First-principles data

HSE06 on r²SCAN+rVV10 geometries run on a free-standing (001) film of 4 cation layers cut from polar orthorhombic (Pca21) ZrO2, polar axis c, with 1 × (F⁻ added on the positive face and O replaced by F on the negative face) per 27 Å² cell (remark: not checked against measurements) finished: γ_surf (mean of both faces, relative to the crystal and free HF and H2O at 0 K) = 0.93 J m-2, energy with respect to the bulk monoclinic (P21/c) phase and isolated HF and H2O molecules at 0 K = 448.4 meV per cation, E(parent bulk) − E(monoclinic P21/c bulk) = 62.7 meV per cation, difference in vacuum energy level, positively poled face minus negatively poled face = -1.15 eV
LDA on r²SCAN+rVV10 geometries run on slab model of the monoclinic Hf0.5Zr0.5O2 (110) surface (P21/c, free-standing, 8 cation layers), Hf and Zr in alternate planes, in-plane lattice relaxed, with areas as cut, bare (remark: not checked against measurements) finished: γ_surf (mean of both faces) = 1.62 J m-2, energy with respect to the bulk monoclinic (P21/c) phase = 482.1 meV per cation, E(parent bulk) − E(monoclinic P21/c bulk) = 0.3 meV per cation, magnitude of the vacuum-level offset between the two faces = 0.00 eV